{"formula": "low-density a-InGaZnO4 model with ρ = 4.75 g·cm⁻³", "case": "O atom (bonded to 2 Ga and 1 Zn at 1.85 to 1.91 Å), pristine, quenched model 6", "xc": "HSE06 on r2SCAN geometries", "remark": "such values missed their lab check; a learned potential made the glass", "nuclear quadrupole coupling constant C_Q of ¹⁷O [MHz]": 6.14}